Calculated properties

With r2SCAN+rVV10, we obtain for TiW in #65 a Fermi-level density of states of 1.380 states/eV per atom and a mean Fermi speed of 4.133 10⁵ m/s.
With PET-OMAD-S (machine-learned potential), we obtain for TiVC2 in #166 (-1% biaxial strain in the (11-20) plane) a strain-induced change in total energy of 3.078 meV/atom and a mean biaxial stress (tension positive) of -5.425 GPa.
With LDA, we obtain for RbTiSSe in Pmm2 a density of states within about 0.2 eV of the Fermi energy of 0.788 states/eV per atom, a mean Fermi speed of 1.355 10⁵ m/s, a spin polarization around the Fermi energy of 59.01 % and a largest atomic spin magnetic moment of 0.725 Bohr magnetons.
Calculations on cuprite-type Ag2O with GW (G0W0@PBE) yield a calculated minimum direct band gap of 1.016 eV. In experiments on it, the band gap is 1.2 eV.
With MACE-MPA-0 (machine-learned potential), we obtain for HfTa in #166 a heat of formation of 0.16 eV per atom.
Calculations on Ta2TiVC4 in C2/m with r²SCAN yield a density of states within about 0.2 eV of the Fermi energy of 0.400 states/eV per atom.
Calculations on bcc Sr with r²SCAN yield an elastic stiffness coefficient c44 of 9.75 GPa and a ν (Hill average) of 0.348. Experimentally, Sr (fcc, Fm-3m) has a Poisson's ratio of 0.28 (polycrystal, derived from measured elastic moduli).
With HSE06@PBE, we obtain for ordered Ge1.5Si1.5N4 in #6 (+2% uniaxial strain along [001]) a calculated minimum direct band gap of 4.492 eV.